DFT results

r2SCAN+rVV10 gives C28H26Cl6N4Pt in P-1 a computed Eg^dir of 2.46 eV and a computed band gap including spin-orbit coupling of 2.40 eV.
hybrid DFT (HSE06) gives K2SrCeTe4 in P2/m, No. 10 a computed Eg^dir of 1.41 eV, a computed band gap including spin-orbit coupling of 0.87 eV and a computed minimum direct band gap with spin-orbit coupling of 1.14 eV.
hybrid DFT (HSE06) predicts that NaV2O4 in C2/c, No. 15 has a computed Eg^dir of 1.23 eV.
hybrid DFT (HSE06) predicts that Ba2LaWO6 in P21/c has a computed Eg^dir of 0.97 eV.
hybrid DFT (HSE06) gives AmBr2F in Cm, No. 8 a computed Eg^dir of 2.52 eV.
DFT (r2SCAN) predicts that CsPmMo2O8 in P-3m1, No. 164 (remark: 4f levels left out) has a computed Eg^dir of 4.55 eV.
hybrid DFT (HSE06) predicts that InGaSeS2 in Cmc21, No. 36 has a computed Eg^dir of 2.54 eV and a computed band gap including spin-orbit coupling of 2.37 eV.
hybrid DFT (HSE06) predicts that KFeZrSe3 in P21/m has a computed Eg^dir of 0.87 eV.
hybrid DFT (HSE06) predicts that Sr3PaV2O9 in P1, No. 1 has a computed Eg^dir of 1.87 eV and a computed band gap including spin-orbit coupling of 1.83 eV.
r2SCAN+rVV10 gives Tl3Ho2TmSe6 in C2/m, No. 12 (remark: 4f levels left out) a computed Eg^dir of 1.87 eV, a computed band gap including spin-orbit coupling of 1.26 eV and a computed minimum direct band gap with spin-orbit coupling of 1.63 eV.
hybrid DFT (HSE06) predicts that EuBrCl2 in Pm, No. 6 has a computed Eg^dir of 1.06 eV.
hybrid DFT (HSE06) gives CuICl in P-1 a computed Eg^dir of 1.81 eV and a computed band gap including spin-orbit coupling of 1.60 eV.
hybrid DFT (HSE06) predicts that CsTl2FeCl5 in I4/mcm has a computed Eg^dir of 3.56 eV and a computed band gap including spin-orbit coupling of 3.45 eV.
hybrid DFT (HSE06) predicts that Mg3MnS4 in P-43m has a computed Eg^dir of 3.99 eV.
hybrid DFT (HSE06) predicts that Sr2AuSb in Fm-3m, No. 225 has a computed Eg^dir of 0.99 eV, a computed band gap including spin-orbit coupling of 0.71 eV and a computed minimum direct band gap with spin-orbit coupling of 0.71 eV.
hybrid DFT (HSE06) predicts that Cs2LaLuS4 in P-3m1, No. 164 has a computed Eg^dir of 3.49 eV and a computed band gap including spin-orbit coupling of 3.05 eV.